First-principles data

At the r2SCAN and r2SCAN+rVV10 level, Ga2Te3 (Cc, No. 9) shows a highest infrared-active longitudinal optical mode frequency of 242 cm-1. According to r2SCAN+U and HSE06, FeSr2AsO6 (Fm-3m, No. 225) has a highest infrared-active longitudinal optical mode frequency of 743 cm-1. At the r2SCAN meta-GGA level, MgGaAlS4 (I-4) shows a highest infrared-active longitudinal optical mode frequency of 490 cm-1. At the r2SCAN meta-GGA level, 9R perovskite BaSiO3 shows a highest infrared-active longitudinal optical mode frequency of 813 cm-1. At the r2SCAN and HSE06 level, Gd3CuSiS7 (P63) shows a highest infrared-active longitudinal optical mode frequency of 572 cm-1. According to r2SCAN and HSE06, RhKF6 (R-3, No. 148) has a highest infrared-active longitudinal optical mode frequency of 698 cm-1. According to r2SCAN meta-GGA, La2MoO6 (I-42m) has a highest infrared-active longitudinal optical mode frequency of 967 cm-1. At the r2SCAN and r2SCAN+rVV10 level, AgYBaTe3 (Cmcm, No. 63) shows a highest infrared-active longitudinal optical mode frequency of 180 cm-1. According to r2SCAN meta-GGA, Al2ScCON (R-3m, No. 166) has a highest infrared-active longitudinal optical mode frequency of 833 cm-1. At the r2SCAN meta-GGA level, BiSiF7 (P21, No. 4) shows a highest infrared-active longitudinal optical mode frequency of 834 cm-1. According to r2SCAN+rVV10 and HSE06, Gd2(C3H2O6)3·6H2O (R32, No. 155) has a highest infrared-active longitudinal optical mode frequency of 3608 cm-1. According to r2SCAN and r2SCAN+rVV10, Cd2P2Se6 (R-3, No. 148) has a highest infrared-active longitudinal optical mode frequency of 448 cm-1.